crystal & symmetry & case & functional & remark & result \\
\hline
amorphous multicomponent oxide with In, Ga and Zn cations in a mole ratio of 4:1:1 & - & H atom (neighbours Zn at 1.60 Å (which has 3 O), In at 1.83 Å (4 O); nearest O at 2.29 and 2.50 Å) at an O vacancy with one H 2.9 Å away (charge -1; as H on metal; the missing O was bonded to 3 In and 1 Zn; the metals nearest to the vacant site are In at 1.9 Å, In at 2.1 Å, Zn at 2.2 Å, In at 2.2 Å and In at 3.6 Å) & DFT (r2SCAN) & such values missed their lab check, which had only other elements; a learned potential made the glass; it may ionize in a larger cell; metals trap two of the electrons, and in HSE06 such forms are almost never as stable as charge +1 & C_Q(²H) 0.063 MHz; η$_{Q}$ 0.60 \\
amorphous In-Ga-Zn oxide (In:Ga:Zn = 1:1:2) & - & Zn atom (bonded to 4 O; 3.43 Å from the defect) at an O vacancy with one H 2.1 Å away (charge -1; as H on metal; the missing O was bonded to 2 Ga and 1 Zn; the metals nearest to the vacant site are Ga at 1.4 Å, Ga at 1.4 Å, Zn at 2.1 Å, In at 3.1 Å and Zn at 3.1 Å) & DFT (r2SCAN) & such values missed their lab check; a learned potential made the glass; metals trap two of the electrons, and in HSE06 such forms are almost never as stable as charge +1 & ⁶⁷Zn quadrupole coupling C_Q (eQV_zz/h) -16.5 MHz; η$_{Q}$ 0.84 \\
adsorbed Sn monomer at a type-B step (triangular microfacet) on Ag(111) & - & - & transition-state theory on RPBE with r²SCAN+rVV10's prefactor & the same calculation in r2SCAN+rVV10 missed its lab check on barriers; the adatom is metastable, as it's lower once it enters or rearranges the surface & Γ$_{edge}$ per path for hops along the step foot at 25 °C 4.9e+07 s⁻¹; Γ$_{edge}$ per path for hops along the step foot at 100 °C 4e+08 s⁻¹; Γ$_{edge}$ per path for hops along the step foot at 250 °C 4.3e+09 s⁻¹; Γ$_{edge}$ per path for hops along the step foot at 400 °C 1.6e+10 s⁻¹ \\
cubic diamond (carbon) & - & magnesium–carbon defect pair ($\mathrm{Mg_{C}}$–$\mathrm{C_{i}}$), charge -2, C1 but nearly Cs symmetry & PBEsol at r²SCAN's lattice & the defect has a further local mode, which wasn't calculated & mean C–C distance (defect C to 2 neighbours) 1.533 Å \\
gaseous Ga(C5Me5)Me & - & name: methyl(pentamethylcyclopentadienyl)gallium & binary-encounter-Bethe (BEB) theory on G0W0 levels//ωB97X-D3(BJ) & not checked against measurements & k$_{ion}$ (Maxwellian electrons, k$_{BT}$ = 2 eV) 2.2e-15 m³/s; k$_{ion}$ (Maxwellian electrons, k$_{BT}$ = 3 eV) 1.2e-14 m³/s; k$_{ion}$ (Maxwellian electrons, k$_{BT}$ = 5 eV) 5.8e-14 m³/s; k$_{ion}$ (Maxwellian electrons, k$_{BT}$ = 10 eV) 2.6e-13 m³/s \\
tantalum trialuminide & I4/mmm & D022 structure, in shear on (110) along [1-11], other stresses relaxed & DFT (r2SCAN) & past the first instability in r2SCAN & shear force per unit deformed area at 21% shear strain 15.5 GPa; shear force per unit deformed area at 24.5% shear strain 15.2 GPa \\
HfB2 & P6/mmm & interstitial Mg & optB86b-vdW on r²SCAN geometries & not checked against measurements; may not be converged with the cell's size; it pushes an atom of B off its site & solution energy of Mg relative to bulk Mg 11.00 eV \\
pristine ZrN(100) & - & ordered monolayer of the carboxylic acid C13H26O2 (R-COOH → RCOO* + ½ H2, R = dodecyl) & rev-vdW-DF2 & this kind of calculation missed its lab check & surface coverage that minimizes the energy per molecule (out of 3.18, 3.82 and 4.77) 3.82 molecules/nm² \\
CuCl(110) surface & - & reaction Cu(PEt3)2* + Cl* → Cu vacancy + CuCl(PEt3)2(g) at a top Cu atom (originally bonded to 3 Cl), 1.60 nm² cell & r²SCAN+rVV10 & not checked against measurements; the whole slab distorted, so it may not be the real surface & energy to desorb the etch product 2.44 eV \\
amorphous SiO$_{2}$ surface bearing 1.4 free OH groups per square nanometer & - & etch step (*O)SiF3 + HCl(g) → *OH + SiClF3(g) (HCl breaking the last Si-O back bond; once the site has reacted with 2 HF), at the Si that starts bonded to F at 1.56, F at 1.57, F at 1.58 and O at 1.59 Å, whose 1.59 Å bond breaks, 1.45 nm² cell & transition-state theory on r²SCAN+rVV10 & this method missed its lab check on barriers; one patch of a glass that a learned potential made; one site of one small amorphous model; the surface is metastable, as it has a lower form & log10 of the rate of passage through the TS in s⁻¹ per free site from the gas-phase reactant at 1 Torr and 25 °C -13.2; log10 of the rate of passage through the TS in s⁻¹ per free site from the gas-phase reactant at 1 Torr and 250 °C -6.8; log10 of the rate of passage through the TS in s⁻¹ per free site from the gas-phase reactant at 1 Torr and 600 °C -3.2; log10 of the forward rate constant (s⁻¹) at 25 °C, starting from the adsorbed reactant -7.8; log10 of the forward rate constant (s⁻¹) at 250 °C, starting from the adsorbed reactant 0.3; log10 of the forward rate constant (s⁻¹) at 600 °C, starting from the adsorbed reactant 4.5 \\
Si$_{2}$H$_{6}$* → SiH$_{3}$SiH$_{2}$* + H* on Ir(211) precovered with 12.8 F/nm² & - & 1.09 nm² cell & RPBE//rev-vdW-DF2 & the layer rearranges into a higher form than its reference, and a lower one may exist; a pose with a barely broken bond is lower; an adsorbed state may be short-lived; it may split as it lands; the barrier may be too low, as DFT didn't follow the whole path; an earlier saddle may be higher; the reactant is unbound in this method, so this means little & forward barrier E$_{a}$,fwd, referenced to the adsorbed reactant 0.04 eV \\
splitting of surface-bound CH$_{3}$OH into surface-bound CH$_{2}$OH and H on the molybdenum (110) surface already carrying 2.3 ethylcyclopentadienyl ligands per square nanometer & - & 1.75 nm² cell & harmonic transition-state theory on RPBE//rev-vdW-DF2 & the reactant is unbound in this method, so this means little & log10 k$_{fwd}$ (s⁻¹) at 200 °C 1.2; log10 k$_{fwd}$ (s⁻¹) at 300 °C 3.0; log10 k$_{fwd}$ (s⁻¹) at 400 °C 4.2 \\
Si(111), with one H on each top Si atom, then modified (H replaced by I: 5.2 per nm²) & - & recoil ejection of SiI from the surface, kick along the outward normal to the group SiI as a whole, which has 3 Si-Si bonds to the surface and whose Si lies 2.45 Å below the highest atom, 1.15 nm² cell at 0 K & RPBE on r²SCAN geometries & the same calculation in r2SCAN missed its lab check on differences between elements' cohesive energies & unrelaxed removal energy of neutral SiI (all atoms fixed) 4.81 eV \\
the aqueous cleavage of the Zn-O bond of Zn(OH)(H2O)2-OGa(OH)2(H2O) (a cluster model of an oxide of In, Ga, Zn or Sn, such as IGZO or ITO) by HF2⁻ & - & 3 further explicit waters, etchant at 1 mol/L, a path on which the metal first binds the new group & r²SCAN-D4/SMD//B3LYP-D4 & this method missed its lab check; includes the metal's uptake of water; the metal may hold too few waters; forms with a further bridge, which can be much lower, were left out & Gibbs free energy of association of the separated reactants into the reactant complex at 25 °C -31.6 kJ mol⁻¹; Gibbs free energy of the first intermediate (bond intact, new non-water ligand on the metal) relative to the separated reactants at 25 °C -38.3 kJ mol⁻¹; Gibbs free energy of TS2 (Zn–F bond formation) relative to the separated reactants at 25 °C -24.6 kJ mol⁻¹; Gibbs free energy of the second intermediate (bond intact, new non-water ligand on the metal) relative to the separated reactants at 25 °C -42.3 kJ mol⁻¹ \\
wurtzite Al$_{0.67}$Sc$_{0.33}$N(0001) film sandwiched between two Pt(111) electrodes under short-circuit boundary conditions & - & 8 cation planes thick, ordered alloy with zigzag chains of the rarer cation, fcc Pt strained to fit the film, abrupt single-domain model, with 1 N removed and 1 O added for each outermost cation at its top interface, polarized toward the top interface & LDA on r²SCAN+rVV10 geometries & not checked against measurements; a band edge is near the Fermi level in r2SCAN+rVV10, so carriers may spill into the film & normal component of the electric field within the film (negative if directed against the polarisation) -8.6 MV/cm \\
HfSiO4 & I41/amd & F on O's site next to Si on Hf's site, charge +2, spin 1/2, about C1 symmetry, nucleus: O with 1 Si at 1.57 Å and 1 Hf at 2.06 Å, 2.55 Å from the atom with the most spin & r²SCAN on HSE06 geometries & in a test radical the isotropic part was over 25% off the all-electron value & isotropic ¹⁷O HFCC -21.6 MHz; electron–nuclear dipolar coupling constant T for ¹⁷O (A∥ = A$_{iso}$ + 2T) -21.1 MHz \\
cubic indium phosphide & F$\bar{4}$3m & gallium in an interstitial position ($\mathrm{Ga_{i}}$), in the lowest form on its migration path & DFT (r2SCAN) & this method missed its lab check & isotropic elastic dipole in charge state +3 with the Fermi level at the VBM (positive for lattice expansion) 11.1 eV \\
interstitial H$_{2}$ molecule in 1:4:1 amorphous In-Ga-Zn oxide (ratio In:Ga:Zn) & - & mean over sites beside voids & r²SCAN + transition-state theory & a learned potential made the glass; not checked against measurements & log10 of the lowest-barrier hop rate per second for H$_{2}$ migration, charge 0, at 100 °C -2.5; log10 of the lowest-barrier hop rate per second for H$_{2}$ migration, charge 0, at 250 °C 1.8; log10 of the lowest-barrier hop rate per second for H$_{2}$ migration, charge 0, at 400 °C 4.2 \\
cod adsorbed on Al/Cu-terminated θ-CuAl2(101) & - & cod: 1,5-cyclooctadiene & rev-vdW-DF2 & - & d$_{max}$(C-C) within the adsorbate 1.54 Å \\
antipolar Pbca ZrO$_{2}$ (100) slab in vacuum (6 cation layers) & - & indexed on a 10.1 × 5.3 × 5.1 Å cell, with 2 HF taken up on each face per 27 Å² cell & one-shot HSE06 on r²SCAN+rVV10 orbitals and geometries & not checked against measurements; the bare film is only metastable & mean HF uptake energy per molecule, relative to the adsorbate-free film (negative if downhill) -2.143 eV \\
tantalum nitride & P$\bar{6}$2m & V_N–Ar complex, Ar next to 5 Ta and 4 N, including the vacancy's formation, Ar taken from Ar gas, removed N referred to the pure element & RPBE on rescaled r²SCAN geometries & not checked against measurements & dissolution energy neglecting zero-point vibrations 14.31 eV; ZPE-corrected solution energy (ZPE from r2SCAN) 14.36 eV \\
metathesis reaction Al(CH$_{3}$)$_{2}$Cl + SiH$_{2}$I$_{2}$ → Al(CH$_{3}$)$_{2}$I + SiH$_{2}$ClI in the gas phase & - & - & CCSD(T)//ωB97X-D3(BJ) & not checked against measurements; its basis overbinds saddles with such heavy atoms, so the barrier is probably too low & activation enthalpy ΔH‡ at 298 K for the singlet pathway from isolated reactants 44.4 kJ mol⁻¹ \\
amorphous multicomponent oxide with In, Ga and Zn cations in a mole ratio of 3:1:1 & - & In atom (bonded to 6 O; 3.11 Å from the defect) at interstitial H (charge -1; as a hydroxyl; nearest metals Ga at 2.4 Å, In at 2.5 Å, In at 2.6 Å, Ga at 2.9 Å and In at 3.1 Å) & HSE06 on r²SCAN geometries & such values missed their lab check, which had only other elements; a learned potential made the glass; it may ionize in a larger cell; metals trap two of the electrons, and in HSE06 such forms are almost never as stable as charge +1; includes a lasting rearrangement of the glass & ¹¹⁵In C_Q 118 MHz \\
HZO & Pc & rhodium at the hafnium position ($\mathrm{Rh_{Hf}}$), net spin 0 μB at charge -1 and 1 μB at charge -2 & DFT (r2SCAN) & - & ΔQ (-1/-2) 3.08 amu^½ Å; maximum displacement of any atom between the q = -1 and q = -2 geometries 0.38 Å \\
F grain boundary diffusion along the Σ9 (114)[1$\bar{1}$0] symmetric tilt boundary in fcc Rh & - & - & RPBE & the same calculation in r2SCAN missed its lab check & [1$\bar{1}$0] diffusion activation energy, migration plus any defect formation 1.02 eV; [22$\bar{1}$] diffusion activation energy, migration plus any defect formation 2.07 eV; activation energy difference relative to bulk diffusion, along the easiest direction -1.31 eV; Q$_{gb}$,min − Q$_{bulk}$ + E$_{seg}$ -2.07 eV \\
wurtzite Al$_{0.86}$Sc$_{0.14}$N(0001) film sandwiched between two Rh(111) electrodes under short-circuit boundary conditions & - & 8 cation planes thick, ordered alloy with zigzag chains of the rarer cation, fcc Rh strained to fit the film, abrupt single-domain model & HSE06 band edges on the r²SCAN+rVV10 line-up & this method missed its lab check & electron barrier height for polarization directed away from the interface 2.57 eV; electron barrier Φ$_{e}$ at the interface with positive bound polarization charge 2.66 eV; hole Schottky barrier height with polarization pointing away from the interface 2.25 eV; hole Schottky barrier height with polarization pointing toward the interface 2.16 eV \\
amorphous indium zinc oxide with an atomic In:Zn ratio of 1:1 & - & O atom (of a hydroxyl; neighbours Zn at 1.99 Å (which has 4 O), Zn at 2.02 Å (5 O), Zn at 2.08 Å (4 O); H at 0.985 Å; 0.99 Å from the defect) at interstitial H (charge -1; as a hydroxyl; nearest metals In at 2.2 Å, Zn at 2.3 Å, Zn at 2.3 Å, Zn at 2.5 Å and Zn at 2.8 Å) & DFT (r2SCAN) & such values missed their lab check; a learned potential made the glass; it may ionize in a larger cell; metals trap two of the electrons, and in HSE06 such forms are almost never as stable as charge +1 & NQCC C_Q for ¹⁷O -5.20 MHz; η$_{Q}$ 0.29 \\
zinc blende gallium arsenide & F$\bar{4}$3m & arsenic–selenium defect pair ($\mathrm{As_{Ga}}$–$\mathrm{Se_{As}}$), in its lowest form at each charge & DFT (r2SCAN) & - & V$_{rel}$ (q = +1, E$_{F}$ = VBM) 12.4 Å³; relaxation volume of the defect with charge +1, electron chemical potential at the CBM 30.1 Å³; rate of change of the formation energy with equibiaxial tensile strain in (001), charge +1, Fermi level at the top of the valence band -64 meV/%; strain derivative of the defect formation energy for uniaxial stress along [110] (tensile strain positive), charge state +1, E$_{F}$ at the VBM, minimum over defect orientations -77 meV/%; max. dE_f/dε over orientations (uniaxial stress ∥ [110], tensile ε > 0, q = +1, E$_{F}$ = E$_{VBM}$) 14 meV/% \\
amorphous Ni$_{60}$Nb$_{40}$ with one Nb atom replaced by Bi & - & mean over sites & RPBE on r²SCAN geometries & not checked against measurements; a learned potential made the glass; only 2 sites gave a value & substitution energy with bulk Bi and bulk Nb as reference states 1.04 eV \\
ZrSiO4 & I41/amd & N on O's site, charge +3, spin 1, about C1 symmetry, nucleus: O with 1 Si at 1.62 Å and 2 Zr at 2.16 to 2.27 Å, 2.53 Å from the atom with the most spin & r²SCAN on HSE06 geometries & this charge is never the stable one; a lower, rearranged state exists & eQV_zz/h at the ¹⁷O nucleus -2.41 MHz; atomic spin population (Voronoi partitioning) 0.057 electrons \\
rutile SnO2 & P42/mnm & Al on Sn's site next to Ta on Sn's site, charge +1, spin 1/2, about Cs symmetry, nucleus: Ta with 6 O at 1.92 to 2.06 Å, part of the defect, 4.7 Å from the atom with the most spin & r²SCAN on HSE06 geometries & - & atomic spin population (Voronoi partitioning) -0.001 electrons \\
reaction Hf(cyclo[CCHCHCHCH])(N(CH3)2)3* → Hf(N(CH3)2)3* + cyclo[CCHCHCHCH]* on Si-terminated HfSi(210) (axes b < c < a) & - & - & rev-vdW-DF2 & this method missed its lab check; an adsorbate's ring lies on the surface, and has nearly left its metal & forward barrier E$_{a}$,fwd, referenced to the adsorbed reactant 0.92 eV \\